Computed values

TASK gives a near-interface V_O–N defect in the m-HfO2(001)/a-SiO2 stack (z = 0.8 Å into m-HfO2, with z = 0 at interface 2) (remark: one site in one model; the passivant doesn't stay bonded at the defect; includes a wider rearrangement of the stack; the same calculation in HSE06 missed its lab check) a CTL (+5/+4) relative to the m-HfO2 VBM of 0.21 eV.